Calculated properties

At the DFT (r2SCAN) level, Zr₅SiSb₂ (I4/mcm) (remark: metallic, and in good metals electrons carry most of the heat) shows a bulk modulus divided by modulus of rigidity of 1.90, a longitudinal speed of sound of 5.39 km/s, a transverse acoustic velocity of 2.99 km/s, a Debye-averaged speed of sound of 3.33 km/s, a TD of 360 K and a theoretical minimum κL of 0.83 W/m·K.